Calculations on ordered Hf₀.₇₅Ti₀.₂₅Se₂ (No. 166) with rev-vdW-DF2 yield a density of states within about 0.4 eV of the Fermi level of 0.195 states/eV per atom.
Calculations on Ag substituting for Al in Nb2AlC MAX phase (P63/mmc) (12.5% Ag) with HSE06 yield a density of states within about 0.4 eV of the Fermi level of 0.332 states/eV per atom.